First-principles data

crystal; symmetry; case; functional; result
HfPdAs; P6̄2m; -; PET-OMat-S (machine-learned potential); volume 17.2 Å³/atom
SrHfSb2O8; P-3; on the lattice of SrHfP2O8; DFT-r2SCAN; median energy of the optical transitions 8.678 eV